First-principles data

r2SCAN+U gives FeS$_{2}$O$_{6}$ (P$\bar{1}$) an elastic stiffness constant C$_{44}$ of 15.8 GPa, an elastic stiffness constant C$_{55}$ of 13.6 GPa, an elastic stiffness constant C$_{66}$ of 13.3 GPa, an elastic stiffness constant C$_{14}$ of 0.4 GPa, an elastic stiffness constant C$_{15}$ of 6.9 GPa and an elastic stiffness constant C$_{16}$ of 1.9 GPa.
DFT-r2SCAN predicts that Mg2TaNb2O8 (P-1) has an elastic stiffness constant C$_{24}$ of -12.5 GPa, an elastic stiffness constant C$_{25}$ of -9.5 GPa, an elastic stiffness constant C$_{26}$ of 15.3 GPa, an elastic stiffness constant C$_{34}$ of -11.7 GPa, an elastic stiffness constant C$_{35}$ of -10.1 GPa and an elastic stiffness constant C$_{36}$ of 18.2 GPa.
DFT-r2SCAN predicts that Ti$_{3}$Ir$_{2}$Zn$_{2}$ (Cmmm) has an elastic stiffness constant C$_{44}$ of 9.1 GPa, an elastic stiffness constant C$_{55}$ of 87.5 GPa and an elastic stiffness constant C$_{66}$ of 83.3 GPa.
r2SCAN+rVV10 predicts that La$_{4}$GaAsSe$_{2}$ (P2/m) has an elastic stiffness constant C$_{44}$ of 51.1 GPa, an elastic stiffness constant C$_{55}$ of 53.0 GPa, an elastic stiffness constant C$_{66}$ of 37.9 GPa, an elastic stiffness constant C$_{15}$ of -19.5 GPa, an elastic stiffness constant C$_{25}$ of 22.6 GPa and an elastic stiffness constant C$_{35}$ of -0.2 GPa.
DFT-r2SCAN predicts that FeCoAlSi (F$\bar{4}$3m) has an elastic stiffness constant C$_{11}$ of 361 GPa, an elastic stiffness constant C$_{12}$ of 142 GPa and an elastic stiffness constant C$_{44}$ of 159 GPa.
DFT-r2SCAN predicts that YAg2Al2 (I4/mmm) has an elastic stiffness constant C$_{11}$ of 117 GPa, an elastic stiffness constant C$_{12}$ of 62.2 GPa, an elastic stiffness constant C$_{13}$ of 77.5 GPa, an elastic stiffness constant C$_{33}$ of 123 GPa, an elastic stiffness constant C$_{44}$ of 39.6 GPa and an elastic stiffness constant C$_{66}$ of 34.2 GPa.
DFT-r2SCAN gives V2GaSn2 (Cmce) an elastic stiffness constant C$_{44}$ of 67.4 GPa, an elastic stiffness constant C$_{55}$ of 72.5 GPa and an elastic stiffness constant C$_{66}$ of 62.9 GPa.
DFT-r2SCAN gives AgPO$_{4}$ (C2/c) an elastic stiffness constant C$_{11}$ of 90.3 GPa, an elastic stiffness constant C$_{12}$ of 19.5 GPa, an elastic stiffness constant C$_{13}$ of 27.6 GPa, an elastic stiffness constant C$_{22}$ of 32.5 GPa, an elastic stiffness constant C$_{23}$ of 21.5 GPa and an elastic stiffness constant C$_{33}$ of 68.7 GPa.
DFT-r2SCAN predicts that V$_{6}$RhCu (Pm$\bar{3}$) has an elastic stiffness constant C$_{11}$ of 394 GPa, an elastic stiffness constant C$_{12}$ of 125 GPa and an elastic stiffness constant C$_{44}$ of 78.3 GPa.
DFT-r2SCAN gives SmScSi (I4/mmm) an elastic stiffness constant C$_{11}$ of 127 GPa, an elastic stiffness constant C$_{12}$ of 47.9 GPa, an elastic stiffness constant C$_{13}$ of 39.5 GPa, an elastic stiffness constant C$_{33}$ of 168 GPa, an elastic stiffness constant C$_{44}$ of 46.0 GPa and an elastic stiffness constant C$_{66}$ of 71.9 GPa.
r2SCAN+rVV10 predicts that Rb$_{2}$ZnBr$_{4}$ (P2$_{1}$/c) has an elastic stiffness constant C$_{46}$ of 0.3 GPa.
DFT-r2SCAN gives Cu$_{3}$PS$_{4}$ (Pmn2$_{1}$) an elastic stiffness constant C$_{11}$ of 134 GPa, an elastic stiffness constant C$_{12}$ of 66.4 GPa, an elastic stiffness constant C$_{13}$ of 49.7 GPa, an elastic stiffness constant C$_{22}$ of 138 GPa, an elastic stiffness constant C$_{23}$ of 53.7 GPa and an elastic stiffness constant C$_{33}$ of 181 GPa.
r2SCAN+rVV10 predicts that S (Cc) (remark: elastically unstable) has an elastic stiffness constant C$_{44}$ of 0.5 GPa, an elastic stiffness constant C$_{55}$ of 4.7 GPa, an elastic stiffness constant C$_{66}$ of -3.3 GPa, an elastic stiffness constant C$_{15}$ of 0.4 GPa, an elastic stiffness constant C$_{25}$ of 0.2 GPa and an elastic stiffness constant C$_{35}$ of -4.7 GPa.
DFT-r2SCAN gives MgCu2Au8 (C2/m) an elastic stiffness constant C$_{46}$ of 9.7 GPa.
DFT-r2SCAN predicts that Ag has an elastic stiffness constant C$_{11}$ of 125 GPa, an elastic stiffness constant C$_{12}$ of 92.9 GPa and an elastic stiffness constant C$_{44}$ of 44.9 GPa. As measured, it has a C11 of 124 GPa (single crystal, 300 K), a C12 of 90.7 GPa (single crystal) and a C44 of 45.3 GPa (single crystal, 298 K).
DFT-r2SCAN gives WCo$_{2}$Rh (Cmcm) an elastic stiffness constant C$_{44}$ of 110 GPa, an elastic stiffness constant C$_{55}$ of 117 GPa and an elastic stiffness constant C$_{66}$ of 143 GPa.
DFT-r2SCAN gives ZrMoP (P$\bar{6}$2m) an elastic stiffness constant C$_{11}$ of 358 GPa, an elastic stiffness constant C$_{12}$ of 142 GPa, an elastic stiffness constant C$_{13}$ of 128 GPa, an elastic stiffness constant C$_{33}$ of 346 GPa and an elastic stiffness constant C$_{44}$ of 139 GPa.
DFT-r2SCAN gives Ca(BF$_{4}$)$_{2}$ (C2/m) an elastic stiffness constant C$_{44}$ of 21.4 GPa, an elastic stiffness constant C$_{55}$ of 17.6 GPa, an elastic stiffness constant C$_{66}$ of 23.0 GPa, an elastic stiffness constant C$_{15}$ of 10.4 GPa, an elastic stiffness constant C$_{25}$ of -20.2 GPa and an elastic stiffness constant C$_{35}$ of -2.5 GPa.
DFT-r2SCAN gives RbAg$_{3}$Se$_{2}$ (C2/m) an elastic stiffness constant C$_{46}$ of 6.3 GPa.
DFT-r2SCAN gives Pt4Cu5Ge (P-1) an elastic stiffness constant C$_{11}$ of 297 GPa, an elastic stiffness constant C$_{12}$ of 147 GPa, an elastic stiffness constant C$_{13}$ of 157 GPa, an elastic stiffness constant C$_{22}$ of 283 GPa, an elastic stiffness constant C$_{23}$ of 161 GPa and an elastic stiffness constant C$_{33}$ of 308 GPa.
DFT-r2SCAN predicts that Ba4Ir2Ga3 (C2/m) has an elastic stiffness constant C$_{11}$ of 47.6 GPa, an elastic stiffness constant C$_{12}$ of 34.3 GPa, an elastic stiffness constant C$_{13}$ of 23.1 GPa, an elastic stiffness constant C$_{22}$ of 77.5 GPa, an elastic stiffness constant C$_{23}$ of 23.7 GPa and an elastic stiffness constant C$_{33}$ of 54.1 GPa.
DFT-r2SCAN predicts that SrO$_{2}$ (Pnma) (remark: elastically unstable) has an elastic stiffness constant C$_{44}$ of 35.3 GPa, an elastic stiffness constant C$_{55}$ of -10.9 GPa and an elastic stiffness constant C$_{66}$ of 52.3 GPa.
DFT-r2SCAN gives Li$_{4}$TaN$_{3}$ (Ibca) an elastic stiffness constant C$_{44}$ of 63.4 GPa, an elastic stiffness constant C$_{55}$ of 70.7 GPa and an elastic stiffness constant C$_{66}$ of 59.4 GPa.
r2SCAN+U predicts that SrMn$_{4}$O$_{8}$ (C2/m) has an elastic stiffness constant C$_{46}$ of 3.8 GPa.